First-principles data

Task: estimate the HSE12s result for Ti$_5$Fe (P4/mmm).
Answer: cell volume per atom 15.8 Å3/atom

Q: What does EV93 give for Sr$_4$As$_2$ClBr (P2/m) (+2% (100) biaxial strain, out-of-plane dimension fixed)?
A: The relative permittivity ε$_r$ (electronic contribution, averaged over directions) is 5.017 and the n$_{avg}$ (long-wavelength limit, mean over directions) is 2.240.